Simulation summary

* ordered BeSe0.5Te0.5 (I-42d, tetragonal): DFT-r2SCAN orientationally averaged effective hole mass (harmonic average) 0.424 m₀, polycrystalline shear modulus in the Voigt-Reuss-Hill approximation 48.69 GPa, Hill-averaged Young's modulus 118.2 GPa, elastic stiffness c11 116.1 GPa, elastic stiffness c12 44.91 GPa
* YSbO4 (Cmmm, orthorhombic): DFT-PBEsol orientationally averaged effective hole mass (harmonic average) 1.925 m₀, polycrystalline shear modulus in the Voigt-Reuss-Hill approximation 76.60 GPa, Hill-averaged Young's modulus 199.6 GPa, Poisson's ratio (Voigt–Reuss–Hill average) 0.303, speed of sound (longitudinal, polycrystalline) 6.879 km s⁻¹
* SnZnSe2 (R3m, rhombohedral): r2SCAN+rVV10 orientationally averaged effective hole mass (harmonic average) 0.335 m₀
* PbSr3S4 (P4/mmm, tetragonal): rSCAN orientationally averaged effective hole mass (harmonic average) 0.254 m₀